With r2SCAN shifted to the HSE06 gap, we obtain for CsBe4(BO3)3 (Pnma) a lowest photon energy with direct absorption coefficient α_dir ≥ 1 μm⁻¹ of 7.71 eV, a calculated energy difference ΔE (absorption onset minus band gap) of 0.49 eV, a lowest photon energy with direct absorption coefficient α_dir ≥ 10 μm⁻¹ of 8.69 eV, a 589 nm absorption coefficient due to k-conserving transitions of 0.00 per μm and an ideal solar conversion efficiency of a 0.5 micron thick PV cell without phonon-assisted absorption of 0.0 %. Calculations on Hf4PdZn (Cmmm) with r2SCAN yield a minimum Hf–Pd interatomic distance of 2.90 Å and a minimum Hf–Zn interatomic distance of 2.90 Å. Calculations on K3Mg2Br7 (Cmmm) with r2SCAN+rVV10 yield a minimum Mg–Br interatomic distance of 2.59 Å and a minimum K–Br interatomic distance of 3.43 Å. Calculations on Sr6PtZn2 (P21/c) with r2SCAN yield an enthalpy of formation of -0.30 eV per atom. Calculations on CaCu8Sb4 (I4/m) with r2SCAN yield a 3d-projected electron count per Cu site in the occupied bands of 9.8, a copper 3d band centre (filled states only, Fermi level at zero) of -3.14 eV, a 5s-projected electron count per Sb site in the occupied bands of 1.7, an antimony 5s band centre (filled states only, Fermi level at zero) of -9.76 eV, a 5p-projected electron count per Sb site in the occupied bands of 4.1 and an antimony 5p band centre (filled states only, Fermi level at zero) of -3.44 eV. Calculations on AgGaI3Br (P1) with r2SCAN+rVV10 yield a Vzz at the Ag nucleus of 1.80 ×10²¹ V/m², an Ag-site field-gradient asymmetry parameter of 0.94, a Vzz at the Ga nucleus of 0.69 ×10²¹ V/m², a Ga-site field-gradient asymmetry parameter of 0.08, a magnitude of the Ga quadrupole coupling constant of 2.87 MHz and a highest Ga NQR frequency of 1.44 MHz. Calculations on Sr3V2O6 (P-1) with r2SCAN+U yield an energy separation to the next valence band of the same spin of 0.04 eV. With r2SCAN, we obtain for TiGeSi (Cmcm) a B0 of 125 GPa. Calculations on MnPtAu2 (I4/mmm) with r2SCAN yield a Mn 3d PDOS at EF (states/eV/Mn atom) of 0.22, a Pt 5d PDOS at EF (states/eV/Pt atom) of 0.30 and an Au 5d PDOS at EF (states/eV/Au atom) of 0.088. Calculations on LuY3S4 (C2/m) with r2SCAN yield an unscreened free-carrier plasma energy ħω_p of 6.23 eV, a minimum unscreened ħω_p over polarizations of 5.78 eV, a lowest plasmon excitation energy of 3.10 eV, a transparency window width above the plasmon energy of 0.00 eV, a Q_LSP (−ε′/ε″) at 633 nm of 4.3 and a percentage of solar radiation absorbed by an opaque slab of 20 %. Calculations on CdAlSbTe (R3m) with r2SCAN+rVV10 yield a C11 of 81.9 GPa, a C12 of 33.2 GPa, a C13 of 30.2 GPa, a C33 of 94.3 GPa, a C44 of 19.0 GPa and a C14 of -6.8 GPa. With r2SCAN, we obtain for Pt8Zn2As (P4/mmm) a 5d-projected electron count per Pt site in the occupied bands of 9.0, a platinum 5d band centre (filled states only, Fermi level at zero) of -3.28 eV, a 3d-projected electron count per Zn site in the occupied bands of 10, a zinc 3d band centre (filled states only, Fermi level at zero) of -7.04 eV, a 4s-projected electron count per As site in the occupied bands of 1.6 and an arsenic 4s band centre (filled states only, Fermi level at zero) of -12.49 eV. Calculations on TiVO4 (Pmn21) with r2SCAN+U yield a band gap pressure coefficient of -26.0 meV/GPa, a calculated band gap volume deformation potential of 4.35 eV, a calculated slope of the minimum direct gap vs. ln(V/V0) of 2.78 eV, a slope of ln(magnetic moment) vs. ln(volume) of 0.46 and a B of 167 GPa. With r2SCAN, we obtain for VNi6Ir2 (C2/m) a bare plasma frequency ωpl of 3.90 eV, an rms electron group velocity at EF of 2.83 ×10⁵ m/s, a product of resistivity and mean free path of 10.2 ×10⁻¹⁶ Ω m², a lowest free-carrier plasma energy of 3.46 eV, a maximum plasma energy ħω_p of 4.27 eV and a ρλ along the most favorable axis of 8.86 ×10⁻¹⁶ Ω m². With r2SCAN, we obtain for Ti2TaZn (P4/mmm) a ⟨ε2^inter⟩ (800–2500 nm) of 35. With r2SCAN, we obtain for TiPt2Zn2 (C2/m) an imaginary part of the dielectric constant due to interband transitions at 3 eV of 18 and an imaginary part of the dielectric constant due to interband transitions at 5 eV of 9.4. Calculations on La2Rh4BiAs3 (P-4m2) with r2SCAN yield an As 4p PDOS at EF (states/eV/As atom) of 0.40. Calculations on NiCu5Zn2 (Pbam) with r2SCAN yield an average atomic basin volume of nickel from Bader analysis of 12.0 Å³, an average atomic basin volume of copper from Bader analysis of 11.8 Å³ and an average atomic basin volume of zinc from Bader analysis of 11.4 Å³. With r2SCAN+rVV10, we obtain for Na4NpSe5 (I4/m) an average volume per atom of 24.6 Å3/atom. Calculations on Sr2Pt9Al16 (Immm) with r2SCAN yield an unscreened free-carrier plasma energy ħω_p of 4.24 eV, a minimum unscreened ħω_p over polarizations of 2.35 eV, a lowest plasmon excitation energy of 16.80 eV, a Q_LSP (−ε′/ε″) at 633 nm of 0.54, a percentage of solar radiation absorbed by an opaque slab of 39 % and a daylight transmittance of a 10 nm film of 39 %. Calculations on Zr3Al2N (P4132) with r2SCAN yield a mean net atomic charge of Zr from Bader analysis of 1.16 e, a mean net atomic charge of Al from Bader analysis of -0.79 e and a mean net atomic charge of N from Bader analysis of -1.90 e. Calculations on Ti4AlSb (C2/m) with r2SCAN yield a C44 of 93.1 GPa, a C55 of 70.6 GPa, a C66 of 106 GPa, a C15 of -2.4 GPa, a C25 of -7.7 GPa and a C35 of 13.5 GPa. Calculations on GaVF3 (Pm-3m) with r2SCAN+U yield a minimum V–F interatomic distance of 2.06 Å and a minimum Ga–F interatomic distance of 2.92 Å. Calculations on FrKH4 (P1) with HSE06 yield a calculated band gap Eg of 3.78 eV. Calculations on Cu4AgBi (F-43m) with r2SCAN yield a first-neighbor distance r(Cu–Cu) of 2.50 Å, a minimum Cu–Ag interatomic distance of 2.95 Å and a minimum Cu–Bi interatomic distance of 2.95 Å. Calculations on KCaAcCl6 (P-31c) with r2SCAN+rVV10 yield an enthalpy of formation of -2.68 eV per atom. Calculations on Ti3Fe8Al (R3m) with r2SCAN yield a worst-axis resistivity scaling figure of merit ρ0 × λ of 19.7 ×10⁻¹⁶ Ω m² and a spin polarization of the current of 14 %. With r2SCAN, we obtain for V5Ga3 (I-4m2) (remark: metallic, and in good metals electrons carry most of the heat) a Pugh's ratio B/G of 2.67, a P-wave velocity VP of 6.03 km/s, a transverse elastic wave velocity vt of 3.01 km/s, a Debye velocity of 3.38 km/s, a Debye temperature (ΘD) of 422 K and a minimum lattice thermal conductivity κ_min of 1.2 W/m-K. With r2SCAN+rVV10, we obtain for CsAgHgTe2 (C2/m) a calculated minimum vertical band gap in the presence of SOC of 0.51 eV. Calculations on K2NdP2S7 (P21/c) with r2SCAN+rVV10 yield a C11 of 34.3 GPa, a C12 of 16.8 GPa, a C13 of 25.1 GPa, a C22 of 47.1 GPa, a C23 of 15.9 GPa and a C33 of 45.4 GPa. Calculations on LiCaUBr6 (P-31c) with HSE06 yield a calculated minimum vertical gap between the valence and conduction bands of 3.17 eV. Calculations on Sc2AuAl2 (P4/mbm) with r2SCAN yield an imaginary part of the dielectric constant due to interband transitions at 3 eV of 9.9 and an imaginary part of the dielectric constant due to interband transitions at 5 eV of 11.